Relaxed structures from a DFT study of the aqueous cleavage of the Si-C bond of SiF3-CH2CH2SiH3 (a cluster model of SiC or SiCO) by F⁻; 3 further explicit waters

They can include metastable forms and fragments. Learned potentials proposed many of the starting structures.

The reactants' complex (2 C, 4 F, 13 H, 3 O and 2 Si atoms, charge -1, singlet), relaxed in B3LYP-D4 in a continuum of water:
24
pbc="F F F"
F -2.77 1.099 1.81
Si -1.931 0.313 0.689
F -2.921 0.249 -0.565
F -1.83 -1.173 1.268
C -0.332 1.127 0.362
C 0.617 1.149 1.584
Si 2.314 1.826 1.152
F -0.475 -1.52 -1.502
O 1.343 -0.164 -2.771
O -2.785 -2.547 -2.031
O 1.077 -2.543 0.307
H 0.12 0.596 -0.488
H -0.551 2.151 0.013
H 0.191 1.754 2.402
H 0.756 0.134 1.994
H 3.221 1.785 2.329
H 2.211 3.234 0.682
H 2.914 1.018 0.056
H -1.894 -2.144 -1.828
H 0.636 -0.678 -2.29
H -3.422 -1.879 -1.738
H 1.163 -1.87 0.997
H 0.463 -2.137 -0.368
H 1.884 0.221 -2.066

The products' complex (2 C, 4 F, 13 H, 3 O and 2 Si atoms, charge -1, singlet), relaxed in B3LYP-D4 in a continuum of water:
24
pbc="F F F"
F 3.467 2.395 -0.283
Si 1.946 1.783 -0.348
F 0.857 2.434 0.691
F 1.534 2.951 -1.495
C -1.697 -1.343 -0.54
C -1.609 -0.198 0.479
Si -2.357 1.414 -0.119
F 2.399 0.684 0.903
O 1.738 -2.102 -0.726
O 1.417 -1.604 1.984
O 1.55 0.573 -1.389
H -2.743 -1.572 -0.804
H -1.168 -1.092 -1.474
H -0.559 -0.003 0.751
H -2.121 -0.478 1.418
H -2.29 2.469 0.926
H -3.792 1.218 -0.472
H -1.666 1.914 -1.337
H 1.564 -2.085 0.244
H 0.949 -2.513 -1.111
H 0.478 -1.516 2.21
H 1.696 -0.701 1.724
H 1.652 -0.36 -1.086
H -1.246 -2.268 -0.144

An intermediate (2 C, 4 F, 13 H, 3 O and 2 Si atoms, charge -1, singlet), relaxed in B3LYP-D4 in a continuum of water:
24
pbc="F F F"
F 2.801 -1.522 -0.027
Si 2.32 -0.026 0.463
F 1.803 0.235 -1.211
F 3.017 -0.332 1.989
C 0.595 0.25 1.129
C -0.184 -1.081 1.287
Si -1.943 -0.83 1.886
F 3.366 1.221 0.243
O -1.993 1.201 -1.917
O -0.349 -0.954 -2.421
O 0.461 2.613 -1.9
H 0.043 0.93 0.461
H 0.668 0.753 2.107
H -0.231 -1.626 0.329
H 0.33 -1.755 1.994
H -2.697 0.028 0.93
H -2.669 -2.123 2.017
H -1.959 -0.152 3.211
H -0.444 2.23 -1.895
H -1.492 0.363 -2.072
H -0.577 -1.77 -1.95
H 0.456 -0.621 -1.971
H -2.345 1.114 -1.018
H 1.024 1.853 -1.663

An intermediate (2 C, 4 F, 13 H, 3 O and 2 Si atoms, charge -1, singlet), relaxed in B3LYP-D4 in a continuum of water:
24
pbc="F F F"
F 1.158 -1.114 -2.123
Si 0.155 -1.051 -0.739
F 1.302 0.047 -0.034
F -0.509 -1.291 0.812
C -1.096 0.249 -1.346
C -0.992 1.674 -0.76
Si -2.344 2.824 -1.353
F -0.715 -2.397 -1.325
O 1.686 0.415 2.587
O 2.234 -2.271 2.493
O 1.488 -2.494 -0.075
H -2.103 -0.155 -1.135
H -1.036 0.303 -2.449
H -0.02 2.133 -1.011
H -1.029 1.647 0.344
H -2.226 4.189 -0.765
H -3.69 2.296 -0.993
H -2.309 2.971 -2.836
H 0.857 0.635 3.038
H 2.309 -2.457 -0.59
H 2.029 -1.321 2.677
H 1.639 -2.776 3.069
H 1.758 -2.415 0.884
H 1.452 0.362 1.631

An intermediate (2 C, 4 F, 13 H, 3 O and 2 Si atoms, charge -1, singlet), relaxed in B3LYP-D4 in a continuum of water:
24
pbc="F F F"
F 0.625 2.868 -2.227
Si 0.702 1.502 -1.305
F -0.264 2.338 -0.105
F 1.794 0.817 -2.463
C -0.589 0.164 -1.558
C -0.313 -1.084 -0.682
Si -1.562 -2.458 -0.928
F 1.694 -1.917 2.5
O 1.331 0.477 2.367
O 1.908 1.391 -0.123
O -1.301 1.199 2.111
H -0.598 -0.125 -2.622
H -1.591 0.563 -1.329
H 0.691 -1.494 -0.888
H -0.314 -0.817 0.388
H -2.936 -1.985 -0.604
H -1.569 -2.921 -2.344
H -1.265 -3.633 -0.063
H 1.531 -0.917 2.431
H 0.366 0.687 2.426
H 1.588 0.813 1.469
H 2.716 0.972 -0.454
H -1.035 1.667 1.289
H -1.61 1.894 2.712
